First-principles data

cubic SnZn3Hf4O12 (#204) / DFT (PBEsol) / volume 11.8 Å³ per atom
trigonal ordered MgBr1.5I0.5 (#156), uniaxial strain ∥ [11-20]: +1.5% / PBE+D3(BJ) / volume 28.3 Å³ per atom
Ru4GeV (P-6) / PET-OMat-S (machine-learned potential) / volume 14.5 Å³ per atom
monoclinic ordered Sn0.5Ge0.5Se2 (#14) / DFT (PBEsol) / volume 25.8 Å³ per atom